Computed values

With r2SCAN with HSE06 band edges, we obtain for interstitial Ag in B-Ta2O5 (space group C2/c) (remark: a lower state may be missing; less sure for a partly filled d or f shell; the host's gap is unsure) a (+3/+2) defect level above the top of the valence band of 1.15 eV, a (+3/+2) defect level below the bottom of the conduction band of 3.59 eV, a (+2/+1) defect level above the top of the valence band of 1.40 eV and a (+2/+1) defect level below the bottom of the conduction band of 3.35 eV.

With DFT-r2SCAN, we obtain for interstitial Cu in alpha-quartz SiO2 (space group P3221) (in its lowest form at each charge) (remark: not checked against measurements) a (+2/+1) defect level above the top of the valence band of 0.57 eV, a dε(+2/+1)/dP, referenced to the VBM of 46 meV/GPa and a ∂(E_CBM − ε(+2/+1))/∂P of 48 meV/GPa.